r2SCAN on HSE06 geometries gives Te on As's site next to a vacancy of Ga in zinc-blende GaAs in F-43m (charge 0, spin 1, about C3v symmetry, nucleus: As with 4 Ga at 2.45 to 2.48 Å, 4.12 Å from the atom with the most spin, mean of 6 alike) (remark: the ground state is unsure; probably depends on the cell's size; the isotropic part lacks core polarization; in a test radical the isotropic part was over 25% off the all-electron value) a Fermi contact hyperfine constant of ⁷⁵As of 9.26 MHz and a ⁷⁵As dipolar hyperfine coupling A_dip (A∥ = A_iso + 2A_dip) of 8.72 MHz.